Simulation summary

amorphous InGaZnO4 (cooled at 3 K/ps), In atom (bonded to 5 O at 2.08 to 2.28 Å), defect-free, quenched sample 8; r²SCAN (remark: such values missed their lab check, which had only other elements; a learned potential made the glass); ¹¹⁵In NMR quadrupolar coupling parameter C_Q -140 MHz; electric field gradient asymmetry parameter 0.55